Computed values

compound  space group  theory  result
Tl3LaTm2Se6  C2/m  r2SCAN+rVV10 shifted to the HSE06 gap  refractive index at long wavelengths 2.73; electronic permittivity 7.44; refractive index at 589 nm 2.99; birefringence at long wavelengths 0.083; birefringence at 589 nm 0.121; onset of direct absorption at 1 per μm 2.83 eV
IrCuGa  P-6m2  r2SCAN meta-GGA  electrons per atom (filled shells, Ga 4p) 2.4; band centre from the Fermi level (filled shells, Ga 4p) -4.62 eV
C30H40FeN2S6  P-1  r2SCAN+rVV10  formation energy -0.1 eV/atom
RbKCd2P2  P-3m1  HSE06 hybrid DFT  calculated least direct gap 1.06 eV; calculated band gap with spin-orbit coupling 1.04 eV
BaIn3Bi2  C2/m  r2SCAN+rVV10  volume 32 Å³/atom
CaRh3Ge2  P6/mmm  r2SCAN meta-GGA  interband ε2 (0.5 eV) 20; interband ε2 (0.75 eV) 14; interband ε2 (1 eV) 14; interband ε2 (1.25 eV) 25; interband ε2 (1.5 eV) 22; interband ε2 (2 eV) 19
CsSb2  C2/m  r2SCAN+rVV10  calculated least direct gap with spin-orbit coupling 0.91 eV
Ti3AuC  Pm-3m  r2SCAN meta-GGA  states at the Fermi level per eV per atom of its element (Ti 3d) 0.56; states at the Fermi level per eV per atom of its element (Au 5d) 0.10; states at the Fermi level per eV per atom of its element (C 2p) 0.037